First-principles data

Task: estimate the r²SCAN+rVV10 result for the (211) surface plane of Cd₅S₄Te [I-4].
Answer: surface energy per unit area 0.67 J/m²

Q: What does r2SCAN meta-GGA give for the (1-10) surface of NiTi7(CO3)16 [P-1] (no spin) (remark: perhaps lowered by a distortion)?
A: The surface energy per unit area is 0.68 J/m².

Q: What does r2SCAN meta-GGA give for the (111) surface plane of CuPd₃ [I4/mmm]?
A: The surface energy per unit area is 1.71 J/m².

Q: What does r2SCAN meta-GGA give for the (11-20) surface of ErMgAu [P-62m]?
A: The surface energy per unit area is 1.13 J/m².